InAs in F-43m, in shear on (001) along [110], other stresses relaxed by DFT-r2SCAN -> d(In–As) of the most stretched bond at shear strain γ = 38.5% 2.910 Å